Computed values

ZrCl4 adsorbed on the clean RuAl(110) surface, molecularly adsorbed at 1.00 per nm²; r²SCAN+rVV10; length of the shortest adsorbate-to-surface Cl-Ru bond: 2.52 angstrom; length of the shortest adsorbate-to-surface Zr-Ru bond: 2.31 angstrom; largest change in Zr-Cl bond length on adsorption: 0.324 angstrom
SiCl3N(CH3)2 adsorbed on Ru/Si-terminated CsCl-type RuSi(110); rev-vdW-DF2; d(Cl_ads–Ru_surf), shortest: 2.80 angstrom; intra-adsorbate C–N bond length: 1.46 angstrom; intra-adsorbate N–Si bond length: 1.69 angstrom; maximum Si–Cl bond distance in the adsorbate: 2.07 angstrom